| Crystal | Space group | Method | Result |
|---|---|---|---|
| BaGa2SiS6 | P1 | HSE | volume 23.5 Å³ per atom |
| As1 La3 O7 | Cmcm | HSE | calculated E_g 4.16 eV |